| formula | space group | theory | bulk modulus [GPa] |
|---|---|---|---|
| dysprosium monosulfide | Fm3̄m | r2SCAN | 106 |